Calculations on Ba3PdGa2 (space group #15) with DFT (r2SCAN) yield a 5p-projected electron count per Ba site in the occupied bands of 6.0, a normalized first moment of the occupied Ba 5p projected density of states about EF of -14.21 eV, a 4d-projected electron count per Pd site in the occupied bands of 9.5, a normalized first moment of the occupied Pd 4d projected density of states about EF of -2.90 eV, a 4s-projected electron count per Ga site in the occupied bands of 1.4 and a normalized first moment of the occupied Ga 4s projected density of states about EF of -6.00 eV.